hexagonal zinc(II) sulfide (wavelength: 355, thickness: 2000, diameter: 50, bias: 3, gap: HSE06, bands: semilocal) was studied in a photodiode's simulation (drift-diffusion, with HSE06's gap and AMSET on r2SCAN's bands), where its QE (λ = 355 nm) equals 0.00 %.
HfOS (hafnium oxysulfide) in #160 (wavelength: 355, thickness: 2000, diameter: 80, bias: 5, gap: HSE06, bands: semilocal) was studied in a photodiode's simulation (drift-diffusion, with HSE06's gap and AMSET on r2SCAN's bands), where its QE (λ = 355 nm) equals 100 %.